Simulation summary

With DFT-r2SCAN, we obtain for diamond (Fd-3m) with 3.12% of the C atoms replaced by Si (5.5×10²¹ cm⁻³) (periodic dopants in charge state q = 0, undoped lattice parameters from r2SCAN) (remark: not checked against measurements) a calculated band gap change due to dopant-induced lattice strain alone of -0.117 eV.